DFT results

K(H2SO4)(HSO4) (P2_1/c, no. 14), (001) facet, terminated by H over O (out of KO2), half a plane of S2O2, 2 O, H, O, H, O, O, S, KO (out of KO2) and H
functional: DFT (r2SCAN)
direction-averaged surface stress (tensile positive): 0.1 N/m

YAg2CuF8 (P-1, no. 2), (011) facet, terminated by half a plane of Cu over F
functional: DFT (r2SCAN)
direction-averaged surface stress (tensile positive): 1.3 N/m

NaCdSb (Pnma), (100) surface, ending in Na over Cd
functional: r2SCAN+rVV10
direction-averaged surface stress (tensile positive): 0.0 N/m

thenardite (sodium sulfate), (111) facet, terminated by Na over O
functional: DFT (r2SCAN)
direction-averaged surface stress (tensile positive): 0.2 N/m

SrSn2As2 (R-3m), (01-15) surface, ending in SnAs over Sr
functional: r2SCAN+rVV10
direction-averaged surface stress (tensile positive): 0.3 N/m

NdZnSn (P63/mmc), (10-10) surface, ending in 0.5 Nd (out of 2 Nd) over Zn (out of ZnSn), Sn (out of ZnSn), 1.5 Nd (out of 2 Nd) and ZnSn
functional: DFT (r2SCAN)
direction-averaged surface stress (tensile positive): 0.8 N/m

Rb2Pb(SeO4)2 (R-3m, no. 166), (0001) facet, terminated by Rb over 3 O
functional: DFT (r2SCAN)
direction-averaged surface stress (tensile positive): 0.2 N/m

Y3Au (Pnma, no. 62), (001) facet, terminated by Au over Y
functional: DFT (r2SCAN)
direction-averaged surface stress (tensile positive): -0.2 N/m

ScPdGa (Pnma, no. 62), (101) facet, terminated by Pd over Sc2Ga
functional: DFT (r2SCAN)
direction-averaged surface stress (tensile positive): 1.0 N/m

YNb2Al4 (I4/mmm, no. 139), (101) facet, terminated by 2 Al over Nb
functional: DFT (r2SCAN)
direction-averaged surface stress (tensile positive): 0.5 N/m

ScCoSi2 (Cmcm, no. 63), (010) facet, terminated by Sc over 2 Si
functional: DFT (r2SCAN)
direction-averaged surface stress (tensile positive): 1.9 N/m

La2Al2Ge (Cmcm), (010) surface, ending in La over Ge
functional: DFT (r2SCAN)
direction-averaged surface stress (tensile positive): 1.1 N/m

alpha-BaZn2As2 (Pnma, no. 62), (001) facet, terminated by Ba over As
functional: DFT (r2SCAN)
direction-averaged surface stress (tensile positive): -0.1 N/m

tricopper silicide (Cu3Si) (Pm-3m, no. 221), (110) facet, terminated by half a plane of CuSi over 2 Cu
functional: DFT (r2SCAN)
direction-averaged surface stress (tensile positive): 2.5 N/m

SrGeS3 (C2/m, no. 12), (001) facet, terminated by SrS3 over 2 Ge
functional: r2SCAN+rVV10
direction-averaged surface stress (tensile positive): 0.4 N/m

Zr5Sn3Si (P6_3/mcm, no. 193), (0001) facet, terminated by half a plane of Zr2Si over Zr3Sn3
functional: DFT (r2SCAN)
direction-averaged surface stress (tensile positive): 1.1 N/m